Co25 Pb2 (I4/mmm, tetragonal), mid pair; GGA-PBEsol (remark: doubtful); M_tot per cell 37.51 μB; energy of the pair relative to the two isolated defects -0.401 eV